Q: What does PBEsol + transition-state theory with r2SCAN vibrations give for tetragonal MoSi2 (I4/mmm) (0.2 at.% excess Mo) (remark: the same calculation in r2SCAN missed its lab check on diffusion in compounds; may not be converged with the cell's size; a lower path may exist)?
A: The in-plane (basal) diffusion activation energy Q of Mo at 300 °C (net atomic transport, not tracer) is 1.25 eV, the lg(D_⊥c/(cm²/s)) of Mo, net-transport non-tracer diffusivity, T = 100 °C is -21.8, the lg(D_⊥c/(cm²/s)) of Mo, net-transport non-tracer diffusivity, T = 300 °C is -15.9 and the lg(D_⊥c/(cm²/s)) of Mo, net-transport non-tracer diffusivity, T = 400 °C is -14.2.